First-principles data

## La3YO6 (space group R-3)
AMSET (on r2SCAN's bands) results
μ_e in the photodiode: 52.2 cm² V⁻¹ s⁻¹
μ_p in the photodiode: 2.9 cm² V⁻¹ s⁻¹

## Mg3Ni2Ge (space group Fd-3m)
r2SCAN meta-GGA results
bulk elastic modulus: 93 GPa

## LiSnP (space group R-3m)
HSE06 hybrid DFT results
calculated energy gap: 0.00 eV

## Li2Ti3O6 (space group Fddd), wavelength: 633, thickness: 10
DFT (PBEsol) results
a* (redness/greenness): 21
yellowness (b*): -11
C* value in CIELAB colour space: 24
integrated solar absorptance A_sol of an optically flat surface: 59 %
T_vis (daylight, 10 nm thick film): 91 %
energy width of the hyperbolic regime: 0.28 eV

## Sr(SH)I(101) surface (space group Pnma)
r2SCAN+rVV10 results
surface energy γ: 0.33 J/m2

## Na2BeSiO4 (space group P21/c), temperature: 300, mass of: Si, mass: 121.0
Boltzmann equation in r2SCAN, with Si's mass set to 121 results
average lattice thermal conductivity at 300 K (BTE, r2SCAN) with the atomic mass of one element changed: 3.89 W/m-K
maximum directional κ_L at 300 K from the r2SCAN phonon Boltzmann transport equation with one element's mass modified: 4.26 W/m-K
r2SCAN BTE phonon thermal conductivity κ_ph in the direction of poorest heat conduction at 300 K, with one element assigned a different mass: 3.53 W/m-K
ratio of κ_ph along the most conductive direction to that along the least conductive at 300 K with one element assigned a different mass (Boltzmann transport, r²SCAN meta-GGA): 1.21
isotopically pure average lattice thermal conductivity at 300 K (r2SCAN, BTE, one element's mass changed): 3.89 W/m-K
mean relative phonon linewidth at 300 K (BTE, r2SCAN, one element's mass changed): 2.32 %

## CuCdGaS3 (space group Cm)
r2SCAN+rVV10 results
volume: 20.4 Å^3/atom

## Ba3CrO5 (space group I4/mcm)
r2SCAN+U results
modulus of rigidity: 38 GPa
Young's modulus (Y): 99 GPa